DFT results

Crystal, Space group, Functional, Formation energy [eV atom⁻¹], measured
trigonal Cs3Bi2I6Cl3, P-3m1, rVV10, -1.20, -
rhombohedral RbClO3, R3m, LAK, -0.84, formation enthalpy -392.4 kJ/mol (298 K)